First-principles data

1. CuCrTe2 in R3m, #160: hybrid DFT (HSE06) (remark: without scattering by electrons or spins, k-mesh untested; metallic, and in good metals electrons carry most of the heat; the lattice part leaves out scattering by electrons, so may be too high) BTE-calculated a-axis lattice thermal conductivity κL at room temperature at the HSE06 level 3.88 W/m·K, b-axis lattice thermal conductivity at room temperature (HSE06, phonon BTE) 3.88 W/m·K, phonon thermal conductivity along c at room temperature from Boltzmann transport calculations with the HSE06 hybrid functional 2.75 W/m·K, isotopically pure mean κL at room temperature (HSE06, BTE) 3.53 W/m·K, lattice thermal conductivity (LTC) along the highest-LTC direction, HSE06-BTE, 300 K 3.88 W/m·K
2. Mg2Si5N8 in Cc: hybrid DFT (HSE06) BTE-calculated a-axis lattice thermal conductivity κL at room temperature at the HSE06 level 11.43 W/m·K, b-axis lattice thermal conductivity at room temperature (HSE06, phonon BTE) 7.96 W/m·K, phonon thermal conductivity along c at room temperature from Boltzmann transport calculations with the HSE06 hybrid functional 13.31 W/m·K, cutoff MFP giving half of the total lattice thermal conductivity at room temperature by the BTE with the HSE06 hybrid functional 189.0 nm, isotopically pure mean κL at room temperature (HSE06, BTE) 10.71 W/m·K, proportion of heat-carrying phonon scattering due to 4-phonon interactions at room temperature (Peierls-Boltzmann equation, HSE06 hybrid functional) 8.3 %